* cadmium thioaluminate (space group I41/amd), substitutional phosphorus on the sulfur site, site fraction 1/16: PBEsol lattice constant a 7.231 Å, lattice constant c 10.35 Å, mean distance from the doped site to its 4 nearest neighbours 2.445 Å, change in volume per atom 0.409 %